DFT results

in-plane S divacancy in free-standing monolayer GaS
functional: rev-vdW-DF2
remark: not checked against measurements
binding energy (neutral pair from neutral constituents, isolated defects minus complex): 0.05 eV

orthorhombic Al3Ni5 [Cmmm, orthorhombic], Ni–Al vacancy pair, cell chosen so that a < b
functional: DFT (PBEsol)
remark: not checked against measurements
binding energy (Al vacancy and Ni vacancy, isolated defects minus complex): -0.01 eV

cubic zirconium trialuminide [Pm-3m, cubic], Al–Zr vacancy pair
functional: RPBE
remark: not checked against measurements
binding energy (Al vacancy and Zr vacancy, isolated defects minus complex): -0.03 eV

Pt on Mo's site beside an adatom of H in free-standing monolayer 2H-MoS2
functional: rev-vdW-DF2
remark: not checked against measurements
binding energy (neutral pair from neutral constituents, isolated defects minus complex): 2.23 eV

cubic Al2La [Fd-3m, cubic], Al–La vacancy pair
functional: RPBE
remark: not checked against measurements
binding energy (Al vacancy and La vacancy, isolated defects minus complex): 0.24 eV

2V_S (adjacent, on opposite sides of the layer) in free-standing monolayer 1T-PtS2
functional: rev-vdW-DF2
remark: not checked against measurements
binding energy (neutral pair from neutral constituents, isolated defects minus complex): -0.38 eV

cubic trimolybdenum silicide [Pm-3n, cubic], Si_Mo-V_Mo pair
functional: DFT (PBEsol)
remark: not checked against measurements
binding energy (Mo vacancy and Si on Mo's site, isolated defects minus complex): 0.15 eV

N substituting for Se beside an empty Se site in the other Se sublayer of an unsupported 2H-MoSe2 monolayer
functional: r²SCAN+rVV10
remark: not checked against measurements
binding energy (neutral pair from neutral constituents, isolated defects minus complex): 1.08 eV

orthorhombic titanium disilicide [Cmcm, orthorhombic], Ti–Si vacancy pair
functional: RPBE
remark: not checked against measurements
binding energy (Si vacancy and Ti vacancy, isolated defects minus complex): -0.19 eV

Nb on W's site beside N on Se's site in free-standing monolayer 2H-WSe2
functional: r²SCAN+rVV10
remark: not checked against measurements
binding energy (neutral pair from neutral constituents, isolated defects minus complex): 0.26 eV

cubic ruthenium monosilicide [Pm-3m, cubic], Si_Ru-V_Ru pair
functional: DFT (PBEsol)
remark: not checked against measurements; may depend on the cell's size
binding energy (Ru vacancy and Si on Ru's site, isolated defects minus complex): 0.19 eV

N on S's site beside a vacancy of S across the layer in free-standing monolayer 2H-WS2
functional: hybrid DFT (HSE06)
remark: not checked against measurements
binding energy (neutral pair from neutral constituents, isolated defects minus complex): 0.53 eV

cubic nickel disilicide [Fm-3m, cubic], Ni_Si-V_Si pair
functional: RPBE
remark: not checked against measurements; which defect holds an off-stoichiometry is unsure
binding energy (Si vacancy and Ni on Si's site, isolated defects minus complex): -0.08 eV

orthorhombic AlZr [Cmcm, orthorhombic], Al_Zr-V_Zr pair
functional: DFT (PBEsol)
remark: not checked against measurements; its lowest form is Al vacancy plus 2 × Al on Zr's site
binding energy (Al vacancy and 2 × Al on Zr's site, isolated defects minus complex): 0.84 eV

Mo [Im-3m], Mo divacancy
functional: DFT (PBEsol)
remark: not checked against measurements
binding energy (2 × Mo vacancy, isolated defects minus complex): 0.06 eV

tetragonal pentamolybdenum trisilicide [I4/mcm, tetragonal], Si_Mo-V_Mo pair
functional: DFT (PBEsol)
remark: not checked against measurements
binding energy (Mo vacancy and Si on Mo's site, isolated defects minus complex): -0.20 eV